Simulation summary

compound & space group & system & functional & remark & result \\
\hline
Si dangling bond (backed by three O) with added F near the interface of nitrided SiO2 on Si(001) & - & at a depth of 5.9 Å in amorphous SiO$_2$ from interface 1 & DFT-HSE06 & one site in one model; the site was built around H, so may be tight; a lower structure may be missing; not checked against measurements & binding energy (positive if bound) relative to interstitial F 5.5 Å into the amorphous SiO2 (Fermi level at the VBM of Si) 4.18 eV; binding energy (positive if bound) relative to interstitial F 5.5 Å into the amorphous SiO2 (Fermi level at mid-gap of Si) 3.79 eV; binding energy (positive if bound) relative to interstitial F 5.5 Å into the amorphous SiO2 (Fermi level at the CBM of Si) 3.23 eV \\
reaction Mo(PhEt)2(g) + 22 CH3CH2OH(g) → Mo(s) + 22 CH3CHO(g) + 16 CH4(g) & - & PhEt: ethylbenzene & RPBE//rev-vdW-DF2 & this method missed its lab check, putting depositions too far uphill & electronic reaction energy -1.79 eV; reaction free energy with each gas at 1 bar (200 °C) -15.67 eV; reaction free energy with each gas at 1 bar (300 °C) -18.01 eV; reaction free energy with each gas at 1 bar (400 °C) -20.34 eV \\
S substituting for Ru at the coincidence interface of RuAl(110) with N-terminated TiN(111) & - & substituting on the most open Ru site, one solute atom per 1.64 nm², matched at 13:21 surface cells, rotated by 11.3°, TiN strained by 1.7% and -1.2% & DFT-r2SCAN & not checked against measurements; an idealized interface, with no sites tried inside the TiN & segregation energy from a substitutional site in bulk RuAl (negative if bound) -0.09 eV \\
a-Ga-Zn-O (cation ratio Ga:Zn = 5:1) & - & O atom (neighbours Ga at 1.86 Å (which has 4 O), Ga at 1.88 Å (4 O), Zn at 1.97 Å (4 O); H at 2.27 Å; 2.27 Å from the defect) at interstitial H (charge 0; as H on metal; nearest metals Zn at 1.8 Å, Zn at 2.3 Å, Ga at 2.5 Å, Ga at 2.9 Å and Ga at 3.1 Å) & DFT-r2SCAN & a learned potential made the glass; this form is never the stable one in HSE06 & isotropic ¹⁷O hyperfine coupling -47.3 MHz; principal ¹⁷O hyperfine value (smallest in size) -28.1 MHz; principal ¹⁷O hyperfine value (middle in size) -28.3 MHz; principal ¹⁷O hyperfine value (largest in size) -85.6 MHz \\
reaction CoH(CO)(g) + e⁻ → Co(CO)⁻(g) + H(g) & - & - & CCSD(T)//ωB97X-D3(BJ) & not checked against measurements & thermochemical threshold energy at 0 K 1.99 eV \\
a-Ga-Zn-O (cation ratio Ga:Zn = 1:1) & - & O atom (bonded to 1 Ga and 2 Zn at 1.83 to 1.93 Å), defect-free, melt-quenched sample 2 & LAK on r2SCAN geometries & such values missed their lab check; a learned potential made the glass & quadrupole coupling C_Q of ¹⁷O 4.64 MHz \\
WSi$_2$ & I4/mmm, no. 139 & [100](011) slip, cut at d = 0.96 Å, normal strain ε$_⊥$ = −3% (tension positive), with the work term of the constant normal stress included & DFT-r2SCAN & not checked against measurements & unstable stacking fault energy (relaxed only along the normal) 2660 mJ/m²; fraction of the slip at the energy's maximum (relaxed only along the normal) 0.5; greatest restoring stress (relaxed only along the normal) 27.55 GPa \\
bare (110) face of copper & - & reaction [C4H9S]* + Hf(NMe2)4 → NMe2* + [C4H9S]Hf(NMe2)3 (Hf(NMe2)4 = tetrakis(dimethylamido)hafnium) at a full inhibitor layer of butanethiol (bound by BuSH → C4H9S* + ½ H2; 5.6 per nm²), cell footprint 1.08 nm² & optB88-vdW//r2SCAN+rVV10 & not checked against measurements; a structure isn't fully relaxed; a surface atom is drawn up, over an unknown barrier; an inhibitor lifts off the surface, over an unknown barrier; includes a rearrangement of the surface; the top may be a constrained point on the way into the layer & transition-state energy (relative to the separated reactants) 1.53 eV \\